Formula	Space group	Case	Functional	Remark	Result
Zr5O2N	C2/c	-	DFT (r2SCAN)	-	E_f -1.9 eV atom⁻¹
Mg28HgCd2ZnO32	I4/mmm	-	a fit to the RPA's screening (on r2SCAN's bands)	-	inverse screening length 1.42 Å⁻¹
La2Rh3Sn5	Ibam	(011) face	r2SCAN+rVV10	-	specific surface energy 1.3 J m-2
CuZn2GaTe4	I-4	-	the study of doping limits (r2SCAN, against HSE06's band edges)	-	p-type doping limit above the VBM 0.10 eV; n-type Fermi-level pinning position below the conduction band edge 0.63 eV
Bi8MgGe7Se20	Cm	spin-restricted	r2SCAN+rVV10	-	mass density 6.69 g/cc; cohesion energy 3.29 eV atom⁻¹
MgCdSi2As4	I-4	interstitial Ag	a hydrogen-like model (on r2SCAN's band mass)	a hydrogen-like estimate	donor ionisation energy E_C − E_D calculated with DD-RSH-CAM 0.03 eV; deepest defect level from the nearest band edge (DD-RSH-CAM) 0.03 eV
Ga2Si2O7	C2/c	-	G₀W₀@r2SCAN	-	calculated G0W0 band gap 7.37 eV
MgZrN2	R-3m	-	DFT (r2SCAN)	-	volume per atom 11 Å^3/atom
Sc6SeS5	C2/m	-	DFT (r2SCAN)	-	shear modulus 57 GPa; Young's modulus 143 GPa
BaInP	Pnma	-	r2SCAN+rVV10	-	E_f -1.0 eV atom⁻¹
Mg4CdS5	R3m	-	hybrid DFT (HSE06)	-	calculated smallest direct gap 3.34 eV; calculated SOC-corrected band gap 3.32 eV
Ta4C2N	R-3m	-	DFT (PBEsol)	-	total magnetic moment per atom 0.0 Bohr magnetons per atom